First-principles data

At the r²SCAN level, rhombohedral Ta₂Mn₃Ir (R3̄m) shows a density of states at the Fermi energy of 0.83 per eV per atom. At the r²SCAN level, orthorhombic CaMgAl (Imma) shows a density of states at the Fermi energy of 0.55 per eV per atom. At the r²SCAN level, monoclinic V₂Ga₃Al₄ (C2/m) shows a density of states at the Fermi energy of 0.36 per eV per atom. According to r²SCAN, monoclinic NiRu₃P₈ (P2/m) has a density of states at the Fermi energy of 0.31 per eV per atom. According to r²SCAN, orthorhombic Y₄InAlO (Cmcm) has a density of states at the Fermi energy of 0.24 per eV per atom. At the r2SCAN+rVV10 level, monoclinic LiLa₂Te₄ (P2₁/m) shows a density of states at the Fermi energy of 0.10 per eV per atom. According to r²SCAN, monoclinic Zr₃Ru₂Ga₄ (C2/m) has a density of states at the Fermi energy of 0.65 per eV per atom. At the r²SCAN level, monoclinic YSc₄S₄ (C2/m) shows a density of states at the Fermi energy of 0.56 per eV per atom. According to r2SCAN+rVV10, BaInBi3 (Pmn21) has a density of states at the Fermi energy of 0.47 per eV per atom. According to r²SCAN, tetragonal Sr₂Ni₄Sb₃As (P4̄m2) has a density of states at the Fermi energy of 0.58 per eV per atom. According to r²SCAN, orthorhombic ZrZn (Pnma) has a density of states at the Fermi energy of 0.55 per eV per atom. According to r²SCAN, hexagonal SrNiAs (P6₃/mmc) has a density of states at the Fermi energy of 0.69 per eV per atom. According to r²SCAN, rhombohedral BaNiIr₂ (R3̄m) has a density of states at the Fermi energy of 0.59 per eV per atom. According to r²SCAN, orthorhombic BaPd₃Si (Imma) has a density of states at the Fermi energy of 0.42 per eV per atom. According to r²SCAN, hexagonal CaLaPd₄Sn₂ (P6̄m2) has a density of states at the Fermi energy of 0.55 per eV per atom. At the r²SCAN level, orthorhombic CuAgAu₁₄ (Amm2) shows a density of states at the Fermi energy of 0.22 per eV per atom.